Q: What does DFT-r2SCAN give for an interstitial H2 molecule in amorphous In-Ga oxide (In:Ga = 2:1) (remark: a learned potential made the glass; not checked against measurements)?
A: The standard deviation over void-adjacent sites of the lowest single-step barrier for H₂ dissociation into a metal-bound H and a hydroxyl in charge state 0 is 0.27 eV and the standard deviation of the lowest single-hop H₂ migration barrier over void-adjacent sites in charge state 0 is 0.36 eV.

Task: estimate the HISS result for interstitial molecular H₂ in low-density amorphous InGaZnO₄ (ρ = 4.75 g/cm³) (remark: a learned potential made the glass; not checked against measurements).
Answer: standard deviation over void-adjacent sites of the lowest single-step barrier for H₂ dissociation into a metal-bound H and a hydroxyl in charge state 0 0.04 eV

Task: estimate the DFT-r2SCAN result for an interstitial H₂ molecule in a-InGaZnO of composition In:Ga:Zn = 2:3:1 (remark: a learned potential made the glass; not checked against measurements).
Answer: standard deviation over void-adjacent sites of the lowest single-step barrier for H₂ dissociation into a metal-bound H and a hydroxyl in charge state 0 0.26 eV and standard deviation of the lowest single-hop H₂ migration barrier over void-adjacent sites in charge state 0 0.46 eV

Task: estimate the HISS result for an interstitially incorporated H₂ molecule in amorphous indium-zinc oxide (In:Zn molar ratio of 1:5) (remark: a learned potential made the glass; not checked against measurements).
Answer: standard deviation over void-adjacent sites of the lowest single-step barrier for H₂ dissociation into a metal-bound H and a hydroxyl in charge state 0 0.35 eV and standard deviation of the lowest single-hop H₂ migration barrier over void-adjacent sites in charge state 0 0.15 eV

Task: estimate the DD-PBE0 result for an interstitial H2 molecule in amorphous Ga-Zn oxide (Ga:Zn = 2:1) (remark: a learned potential made the glass; not checked against measurements).
Answer: standard deviation of the lowest single-hop H₂ migration barrier over void-adjacent sites in charge state 0 0.46 eV and standard deviation over void-adjacent sites of the lowest single-step barrier for H₂ dissociation into a metal-bound H and a hydroxyl in charge state 0 0.24 eV

Task: estimate the DFT-r2SCAN result for an interstitial H₂ molecule in a-InGaZnO of composition In:Ga:Zn = 4:1:1 (remark: a learned potential made the glass; not checked against measurements).
Answer: standard deviation over void-adjacent sites of the lowest single-step barrier for H₂ dissociation into a metal-bound H and a hydroxyl in charge state 0 0.20 eV and standard deviation of the lowest single-hop H₂ migration barrier over void-adjacent sites in charge state 0 0.61 eV

Task: estimate the DD-PBE0 result for an interstitial H₂ molecule in a-InGaZnO of composition In:Ga:Zn = 5:1:3 (remark: a learned potential made the glass; not checked against measurements).
Answer: standard deviation over void-adjacent sites of the lowest single-step barrier for H₂ dissociation into a metal-bound H and a hydroxyl in charge state 0 0.17 eV and standard deviation of the lowest single-hop H₂ migration barrier over void-adjacent sites in charge state 0 0.64 eV

Q: What does HISS give for an interstitial H₂ molecule in a-InGaZnO of composition In:Ga:Zn = 1:3:6 (remark: a learned potential made the glass; not checked against measurements)?
A: The standard deviation over void-adjacent sites of the lowest single-step barrier for H₂ dissociation into a metal-bound H and a hydroxyl in charge state 0 is 0.34 eV and the standard deviation of the lowest single-hop H₂ migration barrier over void-adjacent sites in charge state 0 is 0.41 eV.

Task: estimate the DD-PBE0 result for an interstitial H2 molecule in amorphous In-Ga-Zn oxide (In:Ga:Zn = 5:1:6) (remark: a learned potential made the glass; not checked against measurements).
Answer: standard deviation over void-adjacent sites of the lowest single-step barrier for H₂ dissociation into a metal-bound H and a hydroxyl in charge state 0 0.24 eV and standard deviation of the lowest single-hop H₂ migration barrier over void-adjacent sites in charge state 0 0.34 eV

Q: What does DD-PBE0 give for an interstitial H2 molecule in amorphous In-Ga-Zn oxide (In:Ga:Zn = 1:3:2) (remark: a learned potential made the glass; not checked against measurements)?
A: The standard deviation over void-adjacent sites of the lowest single-step barrier for H₂ dissociation into a metal-bound H and a hydroxyl in charge state 0 is 0.17 eV and the standard deviation of the lowest single-hop H₂ migration barrier over void-adjacent sites in charge state 0 is 0.29 eV.

Q: What does HISS give for an interstitial H2 molecule in amorphous In-Ga-Zn oxide (In:Ga:Zn = 1:4:1) (remark: a learned potential made the glass; not checked against measurements)?
A: The standard deviation of the lowest single-hop H₂ migration barrier over void-adjacent sites in charge state 0 is 0.57 eV and the standard deviation over void-adjacent sites of the lowest single-step barrier for H₂ dissociation into a metal-bound H and a hydroxyl in charge state 0 is 0.37 eV.

Q: What does HISS give for an interstitial H₂ molecule in a-InGaZnO of composition In:Ga:Zn = 2:1:3 (remark: a learned potential made the glass; not checked against measurements)?
A: The standard deviation over void-adjacent sites of the lowest single-step barrier for H₂ dissociation into a metal-bound H and a hydroxyl in charge state 0 is 0.16 eV and the standard deviation of the lowest single-hop H₂ migration barrier over void-adjacent sites in charge state 0 is 0.39 eV.

Q: What does DFT-r2SCAN give for an interstitial H₂ molecule in a-InGaZnO of composition In:Ga:Zn = 3:2:1 (remark: a learned potential made the glass; not checked against measurements)?
A: The standard deviation over void-adjacent sites of the lowest single-step barrier for H₂ dissociation into a metal-bound H and a hydroxyl in charge state 0 is 0.16 eV and the standard deviation of the lowest single-hop H₂ migration barrier over void-adjacent sites in charge state 0 is 0.44 eV.

Task: estimate the HSE06 (relaxed in HSE06) result for an interstitial H2 molecule in amorphous In-Zn oxide (In:Zn = 1:3) (remark: a learned potential made the glass; not checked against measurements).
Answer: standard deviation over void-adjacent sites of the lowest single-step barrier for H₂ dissociation into a metal-bound H and a hydroxyl in charge state 0 0.15 eV and standard deviation of the lowest single-hop H₂ migration barrier over void-adjacent sites in charge state 0 0.55 eV

Task: estimate the HSE06 (relaxed in HSE06) result for an interstitially incorporated H₂ molecule in amorphous indium-gallium oxide (In:Ga molar ratio of 1:5) (remark: a learned potential made the glass; not checked against measurements).
Answer: standard deviation of the lowest single-hop H₂ migration barrier over void-adjacent sites in charge state 0 0.36 eV and standard deviation over void-adjacent sites of the lowest single-step barrier for H₂ dissociation into a metal-bound H and a hydroxyl in charge state 0 0.22 eV

Q: What does DD-PBE0 give for an interstitially incorporated H₂ molecule in amorphous indium-gallium oxide (In:Ga molar ratio of 1:1) (remark: a learned potential made the glass; not checked against measurements)?
A: The standard deviation over void-adjacent sites of the lowest single-step barrier for H₂ dissociation into a metal-bound H and a hydroxyl in charge state 0 is 0.13 eV and the standard deviation of the lowest single-hop H₂ migration barrier over void-adjacent sites in charge state 0 is 0.40 eV.

Q: What does HISS give for an interstitial H2 molecule in amorphous In-Zn oxide (In:Zn = 5:1) (remark: a learned potential made the glass; not checked against measurements)?
A: The standard deviation over void-adjacent sites of the lowest single-step barrier for H₂ dissociation into a metal-bound H and a hydroxyl in charge state 0 is 0.26 eV and the standard deviation of the lowest single-hop H₂ migration barrier over void-adjacent sites in charge state 0 is 0.51 eV.

Task: estimate the DD-PBE0 result for an interstitial H₂ molecule in a-InGaZnO of composition In:Ga:Zn = 2:1:2 (remark: a learned potential made the glass; not checked against measurements).
Answer: standard deviation over void-adjacent sites of the lowest single-step barrier for H₂ dissociation into a metal-bound H and a hydroxyl in charge state 0 0.05 eV and standard deviation of the lowest single-hop H₂ migration barrier over void-adjacent sites in charge state 0 0.28 eV